Simulation summary

When an O atom (bonded to 2 In and 1 Ga; 3.18 Å from the defect) at interstitial H (charge +1; as a hydroxyl; nearest metals Zn at 2.5 Å, In at 2.5 Å, Ga at 2.5 Å, Zn at 2.6 Å and In at 2.7 Å) in amorphous 1:3:2 indium-gallium-zinc oxide is calculated with LAK on r²SCAN geometries (remark: such values missed their lab check; a learned potential made the glass), the quadrupole coupling C_Q of ¹⁷O is 3.56 MHz. When an O atom (bonded to 3 In and 1 Ga; 2.61 Å from the defect) at an O vacancy holding two H (charge +2; as one H on metal and a hydroxyl; the missing O was bonded to 4 In; nearest metals In at 2.1 Å, In at 2.3 Å, In at 2.6 Å, In at 2.6 Å and In at 3.3 Å) in amorphous 4:2:3 indium-gallium-zinc oxide is calculated with LAK on r²SCAN geometries (remark: such values missed their lab check; a learned potential made the glass), the quadrupole coupling C_Q of ¹⁷O is -1.72 MHz. When an O atom (bonded to 2 In and 2 Ga; 3.09 Å from the defect) at an O vacancy (charge 0; the missing O was bonded to 1 Ga and 3 Zn; nearest metals Ga at 1.5 Å, Zn at 1.5 Å, Zn at 2.6 Å, Zn at 2.7 Å and Ga at 3.6 Å) in amorphous InGaZnO<sub>4</sub> is calculated with LAK on r²SCAN geometries (remark: such values missed their lab check; a learned potential made the glass; the sign means little, as η is near 1), the quadrupole coupling C_Q of ¹⁷O is 1.78 MHz. When an O atom (bonded to 3 Ga at 1.82 to 1.97 Å) in amorphous Ga<sub>2</sub>O<sub>3</sub> (defect-free, melt-quenched sample 1) is calculated with HSE06 on r²SCAN geometries (remark: such values missed their lab check; a learned potential made the glass), the quadrupole coupling C_Q of ¹⁷O is 5.46 MHz. When an O atom (bonded to 2 In and 2 Zn; 2.68 Å from the defect) at an O vacancy (charge +2; the missing O was bonded to 1 In and 3 Zn; nearest metals Zn at 2.3 Å, Zn at 2.3 Å, Zn at 2.5 Å, In at 2.5 Å and Zn at 3.0 Å) in a-InZnO (In:Zn = 1:1) is calculated with LAK on r²SCAN geometries (remark: such values missed their lab check; a learned potential made the glass), the quadrupole coupling C_Q of ¹⁷O is -2.21 MHz. When an O atom (bonded to 2 In and 2 Ga at 1.86 to 2.51 Å) in amorphous 3:2:1 indium-gallium-zinc oxide (defect-free, melt-quenched sample 1) is calculated with r²SCAN with semicore states (remark: such values missed their lab check; a learned potential made the glass), the quadrupole coupling C_Q of ¹⁷O is 3.61 MHz. When an O atom (bonded to 1 In and 2 Ga; 3.00 Å from the defect) at an O vacancy holding two H (charge 0; as two H on metals; the missing O was bonded to 1 In and 2 Ga; nearest metals Ga at 1.9 Å, Ga at 2.0 Å, In at 2.3 Å, In at 3.2 Å and Ga at 3.2 Å) in a-InGaO (In:Ga = 3:1) is calculated with r2SCAN (remark: such values missed their lab check; a learned potential made the glass), the quadrupole coupling C_Q of ¹⁷O is 4.41 MHz and the field-gradient asymmetry η is 0.85. We ran r2SCAN on an O atom (bonded to 1 Ga and 3 Zn; 3.40 Å from the defect) at an O vacancy holding two H (charge +2; as one H on metal and a hydroxyl; the missing O was bonded to 4 Zn; nearest metals Zn at 2.1 Å, Zn at 2.2 Å, Zn at 2.3 Å, Zn at 2.8 Å and Zn at 3.7 Å) in amorphous Ga-Zn oxide (Ga:Zn = 1:5) (remark: such values missed their lab check; a learned potential made the glass) and found that its quadrupole coupling C_Q of ¹⁷O is -1.47 MHz and its field-gradient asymmetry η is 0.81. When an O atom (bonded to 1 In and 2 Ga at 1.85 to 2.14 Å) in amorphous 1:4:1 indium-gallium-zinc oxide (defect-free, melt-quenched sample 1) is calculated with LAK on r²SCAN geometries (remark: such values missed their lab check; a learned potential made the glass), the quadrupole coupling C_Q of ¹⁷O is 5.54 MHz. We ran LAK on r²SCAN geometries on an O atom (bonded to 3 In and 1 Zn at 2.00 to 2.46 Å) in amorphous In-Ga-Zn oxide (In:Ga:Zn = 2:1:3) (defect-free, quenched sample 1) (remark: such values missed their lab check; a learned potential made the glass) and found that its quadrupole coupling C_Q of ¹⁷O is 3.89 MHz. We ran r2SCAN on an O atom (bonded to 1 In, 1 Ga and 2 Zn at 1.83 to 2.34 Å) in amorphous In-Ga-Zn oxide (In:Ga:Zn = 3:1:2) (defect-free, quenched sample 5) (remark: such values missed their lab check; a learned potential made the glass; the sign means little, as η is near 1) and found that its quadrupole coupling C_Q of ¹⁷O is 3.30 MHz and its field-gradient asymmetry η is 0.90. We ran r2SCAN on an O atom (bonded to 2 In and 2 Ga; 3.74 Å from the defect) at an O vacancy holding one H (charge +1; as H on metal; the missing O was bonded to 1 In, 1 Ga and 1 Zn; nearest metals Ga at 1.7 Å, Zn at 1.9 Å, In at 2.9 Å, Zn at 3.5 Å and Ga at 3.5 Å) in amorphous In-Ga-Zn oxide (In:Ga:Zn = 1:2:1) (remark: such values missed their lab check; a learned potential made the glass; includes a lasting rearrangement of the glass) and found that its quadrupole coupling C_Q of ¹⁷O is 2.31 MHz and its field-gradient asymmetry η is 0.58. We ran r²SCAN with semicore states on an O atom (bonded to 1 In and 3 Zn at 1.91 to 2.15 Å) in amorphous In-Zn oxide (In:Zn = 1:3) (defect-free, quenched sample 2) (remark: such values missed their lab check; a learned potential made the glass; the sign means little, as η is near 1) and found that its quadrupole coupling C_Q of ¹⁷O is -1.57 MHz. We ran LAK on r²SCAN geometries on an O atom (bonded to 1 Ga and 2 Zn; 3.24 Å from the defect) at an O vacancy (charge 0; the missing O was bonded to 1 Ga and 2 Zn; nearest metals Zn at 1.4 Å, Ga at 1.5 Å, Zn at 2.2 Å, Ga at 3.2 Å and Ga at 3.5 Å) in a-GaZnO (Ga:Zn = 1:2) (remark: such values missed their lab check; a learned potential made the glass) and found that its quadrupole coupling C_Q of ¹⁷O is 4.24 MHz. When an O atom (bonded to 1 In and 2 Ga; to 1 In and 3 Ga without the defect; 2.79 Å from the defect) at an O vacancy (charge 0; the missing O was bonded to 2 In and 2 Ga; nearest metals Ga at 1.8 Å, In at 1.8 Å, Ga at 2.2 Å, In at 2.8 Å and Ga at 3.5 Å) in amorphous In-Ga oxide (In:Ga = 1:2) is calculated with HSE06 on r²SCAN geometries (remark: such values missed their lab check; a learned potential made the glass; includes a lasting rearrangement of the glass), the quadrupole coupling C_Q of ¹⁷O is -2.66 MHz. When an O atom (bonded to 2 In and 1 Ga; 2.81 Å from the defect) at interstitial H (charge -1; as H on metal; nearest metals Ga at 1.6 Å, In at 1.8 Å, Ga at 3.3 Å, In at 3.3 Å and In at 3.5 Å) in a-InGaO (In:Ga = 1:1) is calculated with LAK on r²SCAN geometries (remark: such values missed their lab check; a learned potential made the glass; usually not the lowest form at this charge; includes a lasting rearrangement of the glass), the quadrupole coupling C_Q of ¹⁷O is 4.10 MHz. When an O atom (bonded to 3 In; 3.42 Å from the defect) at an O vacancy holding one H (charge +1; as H on metal; the missing O was bonded to 4 In; nearest metals In at 2.2 Å, In at 2.2 Å, In at 2.5 Å, In at 3.1 Å and Zn at 3.4 Å) in amorphous 10:1:1 indium-gallium-zinc oxide is calculated with r2SCAN (remark: such values missed their lab check; a learned potential made the glass), the quadrupole coupling C_Q of ¹⁷O is 6.23 MHz and the field-gradient asymmetry η is 0.56. When an O atom (bonded to 3 In at 2.02 to 2.22 Å) in amorphous In2O3 (defect-free, quenched sample 1) is calculated with LAK on r²SCAN geometries (remark: such values missed their lab check; a learned potential made the glass; the sign means little, as η is near 1), the quadrupole coupling C_Q of ¹⁷O is -4.23 MHz. We ran LAK on r²SCAN geometries on an O atom (bonded to 2 In and 1 Zn at 1.95 to 2.15 Å) in amorphous 2:2:1 indium-gallium-zinc oxide (defect-free, melt-quenched sample 7) (remark: such values missed their lab check; a learned potential made the glass) and found that its quadrupole coupling C_Q of ¹⁷O is 5.76 MHz. When an O atom (bonded to 1 In, 1 Ga and 1 Zn at 1.83 to 2.08 Å) in amorphous 2:1:2 indium-gallium-zinc oxide (defect-free, melt-quenched sample 1) is calculated with HSE06 on r²SCAN geometries (remark: such values missed their lab check; a learned potential made the glass), the quadrupole coupling C_Q of ¹⁷O is 5.67 MHz. When an O atom (bonded to 2 In and 1 Ga; to 2 In, 1 Ga and 1 Zn without the defect; 3.84 Å from the defect) at interstitial H (charge +1; as a hydroxyl; nearest metals In at 2.6 Å, Ga at 2.6 Å, In at 2.6 Å, Ga at 2.6 Å and In at 2.9 Å) in amorphous 2:1:1 indium-gallium-zinc oxide is calculated with r2SCAN (remark: such values missed their lab check; a learned potential made the glass; includes a lasting rearrangement of the glass), the quadrupole coupling C_Q of ¹⁷O is 5.63 MHz and the field-gradient asymmetry η is 0.35. When an O atom (bonded to 1 In and 3 Zn; 2.33 Å from the defect) at an O vacancy (charge +2; the missing O was bonded to 1 In and 3 Zn; nearest metals Zn at 2.0 Å, Zn at 2.2 Å, In at 2.4 Å, Zn at 2.7 Å and Zn at 3.3 Å) in amorphous In-Zn oxide (In:Zn = 1:2) is calculated with HSE06 on r²SCAN geometries (remark: such values missed their lab check; a learned potential made the glass; includes a lasting rearrangement of the glass), the quadrupole coupling C_Q of ¹⁷O is 1.90 MHz. We ran r2SCAN on an O atom (bonded to 1 In and 3 Zn; 2.80 Å from the defect) at an O vacancy holding one H (charge +1; as H on metal; the missing O was bonded to 4 Zn; nearest metals Zn at 1.8 Å, Zn at 1.8 Å, Zn at 2.4 Å, Zn at 2.9 Å and Zn at 3.1 Å) in a-InZnO (In:Zn = 1:5) (remark: such values missed their lab check; a learned potential made the glass; the sign means little, as η is near 1) and found that its quadrupole coupling C_Q of ¹⁷O is 1.13 MHz and its field-gradient asymmetry η is 0.98. We ran LAK on r²SCAN geometries on an O atom (bonded to 2 In and 2 Zn; 2.53 Å from the defect) at an O vacancy holding one H (charge +1; as H on metal; the missing O was bonded to 2 In and 2 Zn; nearest metals Zn at 2.0 Å, In at 2.2 Å, Zn at 2.2 Å, In at 2.3 Å and Ga at 3.7 Å) in amorphous 5:1:6 indium-gallium-zinc oxide (remark: such values missed their lab check; a learned potential made the glass; the sign means little, as η is near 1) and found that its quadrupole coupling C_Q of ¹⁷O is -2.30 MHz.